Simulation summary

Within GGA-PBEsol, a Zn_Sn center in CaPd2Sn (space group P63/mmc, #194) (site fraction 1/8) is found to have a substitution energy of 0.7 eV.
Within PET-OMat-S (machine-learned potential), a Ge_Si center (site 1 of 3) in Sr4GaSi3 (space group Pmm2, #25) (site fraction 1/12) is found to have a substitution energy of -0.3 eV.
Mo substituting for Zr in ZrRu3C (space group Pm-3m) (1 in 8) was studied in DFT-LDA (remark: doubtful: it includes the strain energy of another functional's geometry), where its substitution energy equals 2.8 eV.
A Hg_Al center in GaAlPAs (space group Pmm2, #25) (site fraction 1/8) was studied in vdW-DF (remark: doubtful: it includes the strain energy of another functional's geometry), where its substitution energy equals 1.9 eV.